DFT results

r2SCAN meta-GGA predicts that UHf3C4 (C2/m) has an E_f of -0.8 eV per atom.

r2SCAN meta-GGA gives ordered In₀.₂₅Ga₀.₂₅Al₀.₅P (Pmn2₁, orthorhombic) a volume per atom of 22 Å^3/atom.